Computed values

tantalum heminitride (Ta$_2$N) (P$\bar{3}$m1), random distribution of Cl on the N sublattice, 3.0 per 100 lattice sites, or 9% of the N sites, atoms at rest, averaged over directions by r²SCAN + Kubo-Greenwood on PBEsol geometries (remark: not checked against measurements; many defects may have changed form on relaxing) -> residual (zero-temperature) resistivity 58.3 μΩ·cm, ratio of residual resistivity ρ$_0$ to defect content 19 μΩ cm per % of sites
iridium (Ir) (Fm$\bar{3}$m), isolated 0.96 nm thick (100) slab, 5 atomic layers, 300 K, current along [001] by RPBE on rescaled r²SCAN geometries (remark: not checked against measurements) -> G$_{ball}$/W (ΔE$_F$ = -0.2 eV) 21.4 G₀/nm, G$_{ball}$/W (ΔE$_F$ = -0.1 eV) 21.4 G₀/nm, G$_{ball}$/W (ΔE$_F$ = +0.1 eV) 21.7 G₀/nm, G$_{ball}$/W (ΔE$_F$ = +0.2 eV) 22.8 G₀/nm
MoCl5 adsorbed on Mo(110) precovered with 3.6 C2H5 per nm², 1.12 nm² cell by r²SCAN+rVV10//rev-vdW-DF2 (remark: the same calculation in rev-vdW-DF2 missed its lab check on clean surfaces; the layer rearranges into a higher form than its reference, and a lower one may exist; it may split as it lands) -> adsorption energy (negative values indicate binding) -6.20 eV
glassy Al$_2$O$_3$, reaction Al-O + CH3OH → Al-OCH3 + H-O of one molecule with one Al-O bond, at one 2.08 Å bond picked for a low transition state, with the attacked Al bonded to 5 O, and the leaving O to 3 Al at angles of 88° and 125° to the bond by r²SCAN+rVV10 (remark: not checked against measurements; a learned potential made the glass; other bonds change too; the search is unsure in glasses with a metal) -> pre-reactive complex energy relative to the separated reactants (free molecule and empty glass) 1.04 eV
Ta-on-Mo substitutional defect in suspended monolayer 2H-MoS$_2$ subjected to 2% equibiaxial tension by HSE -> equilibrium charge state at midgap -1 e, highest accessible stable charge state q 0.00 e, lowest thermodynamically stable charge state -1 e
bare (0001) face of ruthenium, reaction Ti(NMe2)4 → C8H23N4Ti* + H* (by C-H scission; Ti(NMe2)4 = tetrakis(dimethylamido)titanium) at a full inhibitor layer of (dimethylamino)trimethylsilane (bound by SiMe3(NMe2) → SiC5H14N* + ½ H2; 1.9 per nm²), less one molecule per cell,, 1.57 nm² cell by r²SCAN+rVV10 (remark: not checked against measurements; the inhibitors move aside, over an unknown barrier) -> ΔE$_{rxn}$ (separated reactants → adsorbed products) -3.36 eV
SiCl$_3$ + SiH$_3$Cl abstraction channel of the gas-phase SiCl$_4$ + SiH$_3$ reaction by transition-state theory with Eckart tunneling on r²SCAN-D4//ωB97X-D3(BJ) -> log10(k$_∞$/cm³ molecule⁻¹ s⁻¹) at 100 °C -19.2, log10(k$_∞$/cm³ molecule⁻¹ s⁻¹) at 200 °C -17.6, log10(k$_∞$/cm³ molecule⁻¹ s⁻¹) at 300 °C -16.6, log10(k$_∞$/cm³ molecule⁻¹ s⁻¹) at 400 °C -15.9
polar orthorhombic (Pca21) Hf0.5Zr0.5O2 with Sr on 3.12% of the cation sites and compensating vacancies on 1.56% of the O sites, (001) film at -2% biaxial strain, one quasi-random Zr16Hf15SrO63 cell by r²SCAN+rVV10 -> effective coordination number of strontium 6.2, average first-shell bond length of Sr 2.426 Å, effective coordination number of hafnium 6.7, average first-shell bond length of Hf 2.114 Å, effective coordination number of zirconium 6.7, average first-shell bond length of Zr 2.128 Å
reaction Mo((CH3)3CN)(NH2)* → Mo((CH3)3CN)* + NH2* on Mo/N-terminated β-Mo2N(001) by rev-vdW-DF2 (remark: this method missed its lab check; the program warned about an electronic state) -> barrier height from the adsorbed reactant to the transition state 1.35 eV
Lu2Ni2In (Cmmm), r2SCAN structure, axes c < a < b by HSE -> Sharvin conductance per unit area through the (111) plane 0.677 ×10¹⁵ S/m²
amorphous SiO$_2$ surface bearing 4.1 OH groups per nm², reaction O-H* + ZrCl4 → O-ZrCl3* + HCl, 1.45 nm² cell by HSE06-D3(BJ)//r²SCAN+rVV10 (remark: r2SCAN+rVV10 missed its lab check on barriers; one patch of a glass that a learned potential made; the slab has a lower form) -> activation energy from the adsorbed state 0.64 eV, apparent activation energy relative to the separated reactants -0.72 eV
oxygen vacancy in amorphous In–Ga–Zn–O (In:Ga:Zn = 3:1:1), 168-atom sample no. 3 by DD-PBE0 (remark: a learned potential made the glass; not checked against measurements) -> +2/0 transition level depth below the conduction band edge, from the global-minimum site of each charge state 0.09 eV